{"compound": "Au12As", "space_group": "R-3", "method": "DFT-r2SCAN", "volumetric mass density [g cm⁻³]": 17.63, "E_hull (compound itself excluded from the hull) [meV atom⁻¹]": 74, "cohesive energy E_c [eV atom⁻¹]": 3.31, "density of states at the Fermi level [per eV per atom]": 0.28}
{"compound": "TaW2C", "space_group": "P4/nmm", "method": "DFT-r2SCAN", "volumetric mass density [g cm⁻³]": 16.99, "E_hull (compound itself excluded from the hull) [meV atom⁻¹]": 59, "cohesive energy E_c [eV atom⁻¹]": 8.16, "density of states at the Fermi level [per eV per atom]": 0.48}
{"compound": "PbSbF7", "space_group": "P21/c", "method": "DFT-r2SCAN", "volumetric mass density [g cm⁻³]": 5.54, "E_hull (compound itself excluded from the hull) [meV atom⁻¹]": 6, "cohesive energy E_c [eV atom⁻¹]": 3.85}
{"compound": "Ba2CaO2I2", "space_group": "I4/mmm", "method": "DFT-r2SCAN", "volumetric mass density [g cm⁻³]": 5.10, "E_hull (compound itself excluded from the hull) [meV atom⁻¹]": 84, "cohesive energy E_c [eV atom⁻¹]": 4.65}
{"compound": "ScSe2", "space_group": "P-3m1", "method": "r2SCAN+D4", "volumetric mass density [g cm⁻³]": 4.55, "E_hull (compound itself excluded from the hull) [meV atom⁻¹]": 276, "density of states at the Fermi level [per eV per atom]": 0.74}
{"compound": "half-Heusler HfPtGe", "space_group": "F-43m", "method": "DFT-r2SCAN", "volumetric mass density [g cm⁻³]": 12.82, "cohesive energy E_c [eV atom⁻¹]": 6.38}
{"compound": "Sc5Zr2N9", "space_group": "P4/mmm", "method": "DFT-r2SCAN", "volumetric mass density [g cm⁻³]": 4.56, "E_hull (compound itself excluded from the hull) [meV atom⁻¹]": 72, "cohesive energy E_c [eV atom⁻¹]": 6.49, "density of states at the Fermi level [per eV per atom]": 0.23}
{"compound": "LiCa4B3N6", "space_group": "Im-3m", "experimental value": "density = 2.615 g/cm³ (cubic, X-ray density)", "method": "DFT-r2SCAN", "volumetric mass density [g cm⁻³]": 2.65, "E_hull (compound itself excluded from the hull) [meV atom⁻¹]": -41, "cohesive energy E_c [eV atom⁻¹]": 5.43}
{"compound": "indium gallium zinc oxide (ZnInGaO4)", "space_group": "P2/m", "experimental value": "ZnInGaO4 (R-3m): density = 6.1 g/cm³ (single crystal, epitaxial film, X-ray reflectivity)", "method": "r2SCAN+rVV10", "volumetric mass density [g cm⁻³]": 6.44, "E_hull (compound itself excluded from the hull) [meV atom⁻¹]": 14, "cohesive energy E_c [eV atom⁻¹]": 4.62}
{"compound": "LiAlC", "space_group": "F-43m", "method": "DFT-r2SCAN", "volumetric mass density [g cm⁻³]": 2.61, "E_hull (compound itself excluded from the hull) [meV atom⁻¹]": 30, "cohesive energy E_c [eV atom⁻¹]": 4.47}
{"compound": "Mg8TiCd8Sn15P32", "space_group": "P-4", "method": "HSEsol", "volumetric mass density [g cm⁻³]": 4.15}
{"compound": "CsLiCu2Si4O12", "space_group": "C2/m", "method": "r2SCAN+U", "volumetric mass density [g cm⁻³]": 3.74, "E_hull (compound itself excluded from the hull) [meV atom⁻¹]": 33}